At the PBEsol level, Mn$_{3}$ReO$_{6}$ (P2$_{1}$/c) (remark: not the ground state; doubtful) shows a bulk modulus B of 181 GPa.
At the r2SCAN level, EuRu2Si2 (I4/mmm) shows a bulk modulus B of 113 GPa.
At the PBEsol level, FeCo$_{2}$Pt$_{3}$Ni$_{2}$ (P4mm) shows a bulk modulus B of 243 GPa.
According to PET-MAD-S 1.6 (machine-learned potential), Pd5Ag4 (I4/mmm) has a bulk modulus B of 125 GPa.
At the PBEsol level, Na2Nb2Se3S (P3m1) shows a bulk modulus B of 71 GPa.
At the PBEsol level, Ca$_{2}$YAu$_{3}$ (Cmmm) shows a bulk modulus B of 67 GPa.
According to PBEsol, Nb5S4 (I4/m) has a bulk modulus B of 148 GPa.
According to PET-MAD-S 1.6+D3(BJ) (machine-learned potential), Li2Ga2Se3S (C2) has a bulk modulus B of 42 GPa.